DFT results

Cu2Ni [C2/m] by DFT-LDA -> theoretical band gap 0.00 eV
PdTe2 (palladium ditelluride) [Pa-3], neutral tellurium self-interstitial, in the tellurium-rich limit, using a cell of 24 atoms by GGA-PBEsol (remark: doubtful) -> formation energy 3.97 eV
MoWSSe3 [P3m1], neutral antisite tungsten on the molybdenum sublattice, supercell size: 24 atoms by HSEsol -> theoretical widest gap near the Fermi level 1.212 eV, theoretical gap between filled and empty levels 1.212 eV
(111) delta′-Al3Li surface, slab thickness = 11.6 Å by GGA-PBE -> work function 3.94 eV